DFT results

Calculations on the ligand transfer F* + SiCl(CH3)3 → Cl* + SiF(CH3)3, which hands Cl to a top Al atom (originally bonded to 3 O and 3 F) on fluorinated (0001)-oriented alpha-phase Al2O3, fluorine areal density 15.3×10¹⁴ cm⁻² (periodic surface cell, 1.37 nm² in area) with transition-state theory on ωB97M-V//r2SCAN+rVV10 (remark: r2SCAN+rVV10 missed its lab check on barriers; a lower path may exist; a surface atom is also pulled from its site) yield a log10 of the rate constant (s⁻¹) from the adsorbed state at 150 °C of -18.4, a log10 of the rate constant (s⁻¹) from the adsorbed state at 250 °C of -12.2 and a log10 of the rate constant (s⁻¹) from the adsorbed state at 350 °C of -8.1.
Calculations on the first transition state in the aqueous cleavage of the Al-N bond of AlCl2(H2O)-NHAl(OH)2(H2O) (a cluster model of AlN) by F⁻ (3 further explicit waters, etchant at 1 mol/L, a path on which the metal first binds the new group; at this point: Al-F forms and 2 H transfers) with B3LYP-D4/C-PCM yield an interatomic distance r(Al-N) for the bond to the departing group of 1.902 Å, an absolute value of the imaginary frequency of 161 1/cm, a forming Al–F bond distance of 2.547 Å and an entering group–reaction centre–leaving group angle of 77 deg.
Calculations on an N atom (bonded to 2 C and Hf) of intact adsorbed Hf(NMe2)4 on clean AlN(10-10) (adsorbate coverage of 0.59 per nm²) with r2SCAN ΔSCF on r2SCAN+rVV10 geometries (remark: its lab check passed, but had no case like this; partly dissociated, with a bond stretched by over 18%) yield a N 1s BE (vs. E_vac of the adsorbate-free surface, one-point calibration to experiment) of 403.08 eV, a XPS chemical shift of N 1s from the substrate component of 1.97 eV, a N 1s XPS shift due to initial-state effects, measured from the substrate's own peak of 1.46 eV and a N 1s final-state shift vs. the substrate line of 0.51 eV.
With HSE06, we obtain for interstitial Mn diffusion in hafnium silicate (HfSiO4) [I41/amd, #141] (path: the lowest for long-range travel along one line, charge +3) (remark: the supercell may bias an open shell's anisotropy; not checked against measurements) a biaxial strain sensitivity of the activation energy for migration, (001) plane, tension positive of -50 meV/% and a strain sensitivity of the diffusion (migration) barrier, ∂E_m/∂ε, uniaxial stress along [100], tension positive of -24 meV/%.
Calculations on cleavage fracture on a (111) plane decorated with Ru_Cu substitutional defects in copper (Cu) [Fm-3m, #225] (Γ_Ru = 18.09 nm⁻² (1 per primitive 2D cell), cell charge q = 0, cleaved between atomic planes spaced by 2.06 Å) with PBEsol on rescaled r2SCAN geometries (remark: not checked against measurements; may be of another magnetic state) yield a change in the work of rigid separation from the pure host value, per ruthenium atom of 0.22 eV, a critical stress σ_c for rigid cleavage, estimated at the r²SCAN peak-stress opening of 29.8 GPa and a relative change in maximum cleavage stress with respect to the pristine crystal, estimated at the separation where the r²SCAN traction peaks of 25.8 %.
With r2SCAN, we obtain for an N atom (bonded to 1 N at 1.36 Å and 3 Ti at 2.03 to 2.04 Å; bonded to the added N; in the electrode's outer plane) at N on O's site (0.7 Å outside the electrode's outer plane) in a stack of monoclinic ZrO2(010) between TiN(001) electrodes with 5.5 more O per nm² (remark: one small model of the interface; includes a wider rearrangement of the stack; atoms move off their sites) a nitrogen net charge from Bader partitioning of the ground-state density of -1.00 e.
Calculations on Al(CH3)2 adsorbed on Al/Ni-terminated NiAl(110) precovered with 2.4 acac per nm² (1.64 nm² cell, acac: acetylacetonate) with r2SCAN+rVV10//rev-vdW-DF2 (remark: the same calculation in rev-vdW-DF2 missed its lab check on clean surfaces) yield a formation energy relative to Al(s), CH4(g) and H2(g) of 0.02 eV.
With RPBE on rescaled r2SCAN geometries, we obtain for a freestanding 0.62-nm-thick (010)-oriented thin film of titanium disilicide (TiSi2) [Fddd, #70] (9-atomic-layer slab, a shortest and c longest, Si termination on both sides, each cut 0.72 Å above the next Ti plane, ordered O overlayer adsorbed on the top side at a coverage of 4.9 atoms nm⁻²) (remark: this method missed its lab check on elements' work functions) an average work function of the top and bottom surfaces of 4.70 eV.